Simulation summary

At the r2SCAN meta-GGA level, the (100) surface of Sc2Co2Zn in Immm (9.8 Å film) shows a mean nearest-neighbour distance of 2.414 Å, a z$_{max}$ − z$_{min}$ of the slab's atomic positions of 7.880 Å and a shortest interatomic distance of 2.202 Å.
According to r2SCAN meta-GGA, a neutral Ge-on-Cu antisite (8-fold site) in Ca2Cu3AlGe4 in P-4m2 (30-atom cell) (remark: doubtful: the result may have an error that comes from the set-up or the analysis) has an average nearest-neighbor outward relaxation at the defect site of 0.054 Å.
According to r2SCAN+rVV10+SOC, a Cd$_{\mathrm{Bi}}$ center in anti-ThCr2Si2-type La$_2$BiO$_2$ (site fraction 1/5) has a substitution energy E$_{sub}$ of 1.38 eV.
According to N12, YZr2Ni9 in R-3m has an average DOS within approximately ±0.4 eV of the Fermi level of 0.972 states/eV per atom.